Computed values

Q: What does ωB97M-V//ωB97X-D3(BJ) give for gaseous MgCp(CF3) (name: (cyclopentadienyl)(trifluoromethyl)magnesium)?
A: The C 2p character of the orbital vacated on vertical ionization is 98 % and the r_rms of the orbital vacated on vertical ionisation is 1.7 Å.

Q: What does ωB97M-V//ωB97X-D3(BJ) give for gaseous ZrH(iPr)3 (name: hydridotriisopropylzirconium)?
A: The C 2p character of the orbital vacated on vertical ionization is 61 %, the H 1s character of the orbital vacated on vertical ionization is 16 %, the Zr 4d character of the orbital vacated on vertical ionization is 14 %, the Zr 5s character of the orbital vacated on vertical ionization is 5 % and the r_rms of the orbital vacated on vertical ionisation is 2.0 Å.